Calculated properties

adsorbate-free Ge(100) with buckled Ge-Ge dimers in a p(2×2) arrangement, C atom (bonded to O and Co; one of 5 alike) of intact adsorbed dicobalt hexacarbonyl tert-butylacetylene, coverage 0.78 × 10¹⁴ cm⁻² by r²SCAN+rVV10 (remark: partly dissociated, with a bond stretched by over 18%) -> d(C–O) 1.14 angstrom, d(C–Co) 1.76 angstrom, vertical offset Δz from the highest non-H atom of the pre-adsorption surface 4.1 angstrom
ferroelectric orthorhombic hafnium oxide, defect pair of C on the O site and the O vacancy (C_O–V_O), C1-symmetry pair on oxygen sites with coordination numbers 3 and 4, Q = +3 e by PBEsol at r²SCAN's lattice -> d(C–O) at the defect 1.396 angstrom
clean GaAs(110) surface, C atom (bonded to O and 2 C) of intact adsorbed hexafluoroacetylacetone (enol), coverage 0.74 × 10¹⁴ cm⁻² by r²SCAN+rVV10 -> d(C–O) 1.31 angstrom, smallest bonded C–C distance 1.35 angstrom, largest bonded C–C distance 1.53 angstrom, vertical offset Δz from the highest non-H atom of the pre-adsorption surface 2.3 angstrom
clean m-ZrO2(-111), C atom (in C12H10Co2O6; bonded to O and Co; one of 5 alike) of reacted dicobalt hexacarbonyl tert-butylacetylene (rearranged), coverage 0.75 × 10¹⁴ cm⁻² by r²SCAN+rVV10 (remark: other products may be lower) -> d(C–O) 1.14 angstrom, d(C–Co) 1.77 angstrom, vertical offset Δz from the highest non-H atom of the pre-adsorption surface 4.5 angstrom
4H-silicon carbide, defect pair of the C self-interstitial and interstitial O (C_i–O_i), 4H host, C1-symmetric defect of net charge -2 by r²SCAN -> d(C–O) at the defect 1.431 angstrom, total spin magnetic moment 0 μB